{"formula": "SrPdAu", "sg": "C2/m, No. 12", "xc": "r2SCAN meta-GGA", "N_4d(EF) of Sr in states/(eV·Sr atom)": 0.32, "N_4d(EF) of Pd in states/(eV·Pd atom)": 0.21, "N_5d(EF) of Au in states/(eV·Au atom)": 0.072}
{"formula": "Y5Rh2Ge", "sg": "I4/mcm, No. 140", "xc": "r2SCAN meta-GGA", "volume-normalized absorption cross section of a small nanosphere in water (400–700 nm) [μm²/μm³]": 17, "volume-normalized absorption cross section of a small nanosphere in water (700–1350 nm) [μm²/μm³]": 5.8}
{"formula": "Rb3Pm2DyTe6", "sg": "C2/m", "xc": "r2SCAN+rVV10 shifted to the HSE06 gap", "remark": "4f levels left out", "theoretical energy difference ΔE (absorption onset minus band gap) [eV]": 0.83, "energy at which direct absorption first reaches 10 per micrometre [eV]": 2.84, "direct optical absorption coefficient α at λ = 589 nm [per μm]": 0.00, "ideal solar conversion efficiency of a 0.5 micron thick PV cell without phonon-assisted absorption [%]": 5.4}
{"formula": "Ba4SrBr10", "sg": "I4/m", "xc": "r2SCAN+rVV10", "main component Vzz of the EFG tensor at Ba [×10²¹ V/m²]": 0.51, "EFG asymmetry parameter η at the Ba site": 0.84, "Ba quadrupolar coupling magnitude [MHz]": 2.89, "highest Ba NQR frequency [MHz]": 1.61, "main component Vzz of the EFG tensor at Sr [×10²¹ V/m²]": 0.01, "EFG asymmetry parameter η at the Sr site": 0.00}
{"formula": "LaPd6B", "sg": "R-3m, No. 166", "xc": "r2SCAN meta-GGA", "volume-normalized absorption cross section of a small nanosphere in water (400–700 nm) [μm²/μm³]": 16, "volume-normalized absorption cross section of a small nanosphere in water (700–1350 nm) [μm²/μm³]": 5.2}
{"formula": "GdScO3", "sg": "R-3, No. 148", "xc": "r2SCAN meta-GGA", "average Bader volume of Gd [Å3]": 14.8, "average Bader volume of Sc [Å3]": 8.6, "average Bader volume of O [Å3]": 14.5}
{"formula": "AgSn4(PO4)6", "sg": "P-1", "xc": "r2SCAN meta-GGA", "average electron effective mass [m_e]": 5.50}
{"formula": "Au4Al2Sn", "sg": "R-3m", "xc": "r2SCAN meta-GGA", "N_5d(EF) of Au in states/(eV·Au atom)": 0.072, "N_3p(EF) of Al in states/(eV·Al atom)": 0.23, "N_5s(EF) of Sn in states/(eV·Sn atom)": 0.077, "N_5p(EF) of Sn in states/(eV·Sn atom)": 0.41}
{"formula": "C16H15FO4", "sg": "P-1, No. 2", "xc": "HSE06 hybrid DFT", "theoretical minimum direct energy gap [eV]": 3.31, "theoretical band gap with SOC [eV]": 3.31}
{"formula": "Ta2Pd3S8", "sg": "Pbam, No. 55", "xc": "r2SCAN meta-GGA", "bulk modulus divided by modulus of rigidity": 1.32, "longitudinal elastic wave velocity (vl) [km/s]": 3.12, "shear wave velocity [km/s]": 1.91, "Debye-averaged speed of sound [km/s]": 2.11, "TD [K]": 228, "κ_min [W/mK]": 0.51}
{"formula": "Sr2La2Cu3FeO10", "sg": "Pbam, No. 55", "xc": "r2SCAN+U", "elastic constant C11 [GPa]": 195, "elastic constant C12 [GPa]": 118, "elastic constant C13 [GPa]": 100, "elastic constant C22 [GPa]": 197, "elastic constant C23 [GPa]": 101, "elastic constant C33 [GPa]": 298}
{"formula": "Cd2P3Cl", "sg": "C2/c", "xc": "r2SCAN shifted to the HSE06 gap", "RI (long-wavelength limit)": 2.73, "ion-clamped dielectric constant": 7.44, "refractive index at 589 nm": 3.02, "zero-frequency electronic birefringence Δn(0)": 0.167, "birefringence at 589 nm": 0.266, "energy at which direct absorption first reaches 1 per micrometre [eV]": 2.53}
{"formula": "Y2Pt4ZnGe3", "sg": "P-4m2, No. 115", "xc": "r2SCAN meta-GGA", "spectral width of the hyperbolic regime [eV]": 0.00, "mean interband ε″ (800–2500 nm)": 31}
{"formula": "SrCa2SnBr8", "sg": "P2/m, No. 10", "xc": "r2SCAN+rVV10", "mean atomic volume [Å³ per atom]": 33.9}
{"formula": "Cr2RuIr5", "sg": "Amm2, No. 38", "xc": "r2SCAN meta-GGA", "plasma frequency [eV]": 5.94, "r.m.s. Fermi speed [×10⁵ m/s]": 4.98, "ρλ [×10⁻¹⁶ Ω m²]": 7.61, "smallest intraband plasma frequency [eV]": 5.61, "max. plasma freq. [eV]": 6.51, "figure of merit ρλ along the optimal transport axis [×10⁻¹⁶ Ω m²]": 6.31}
{"formula": "Mn8Ru", "sg": "I4/mmm, No. 139", "xc": "r2SCAN meta-GGA", "imaginary part of the dielectric constant due to interband transitions at 0.5 eV": 41, "imaginary part of the dielectric constant due to interband transitions at 0.75 eV": 33, "imaginary part of the dielectric constant due to interband transitions at 1 eV": 43, "imaginary part of the dielectric constant due to interband transitions at 1.25 eV": 40, "imaginary part of the dielectric constant due to interband transitions at 1.5 eV": 32, "imaginary part of the dielectric constant due to interband transitions at 2 eV": 27}
{"formula": "VS2", "sg": "C2/m, No. 12", "xc": "r2SCAN+rVV10", "mean net atomic charge of V from Bader analysis [e]": 1.58, "mean net atomic charge of S from Bader analysis [e]": -0.79}
{"formula": "C6H8N4", "sg": "Pna21, No. 33", "xc": "r2SCAN+rVV10", "average electron effective mass [m_e]": 2.00}
{"formula": "Sc2HfTiP4", "sg": "P2/m, No. 10", "xc": "r2SCAN meta-GGA", "theoretical electronic band gap [eV]": 0.00}
{"formula": "CaCu5", "sg": "P6/mmm, No. 191", "xc": "r2SCAN meta-GGA", "remark": "metallic, and in good metals electrons carry most of the heat", "electronic contribution to the thermal conductivity at room temperature (Wiedemann–Franz law) [W/mK]": 120, "bulk modulus divided by modulus of rigidity": 2.42, "longitudinal elastic wave velocity (vl) [km/s]": 4.90, "shear wave velocity [km/s]": 2.53, "Debye-averaged speed of sound [km/s]": 2.83, "TD [K]": 344, "κ_min [W/mK]": 0.92}
{"formula": "Hf3ZrRu4", "sg": "Pmmm", "xc": "r2SCAN meta-GGA", "bulk modulus B [GPa]": 204}
{"formula": "BaAgW2O8", "sg": "P-1, No. 2", "xc": "r2SCAN meta-GGA", "Neel temperature [K]": 36, "magnetic transition temperature from mean-field theory (MFT) [K]": 136, "Curie-Weiss temperature θCW [K]": -153, "magnon bandwidth [meV]": 112, "maximum magnon velocity v_max [km/s]": 97, "lowest magnon velocity [km/s]": 4.1}
{"formula": "Y3CoGe2", "sg": "Pnma, No. 62", "xc": "r2SCAN meta-GGA", "mean atomic volume [Å³ per atom]": 22.3}
{"formula": "Fe2InSnO6", "sg": "P1, No. 1", "xc": "r2SCAN+U shifted to the HSE06 gap", "refractive index at 589 nm at 28° to the c axis": 2.27, "real part of the refractive index at 589 nm with the electric field 20° off the b axis": 2.32, "refractive index for 589 nm light polarised at an angle of 43° to the a-axis": 2.33}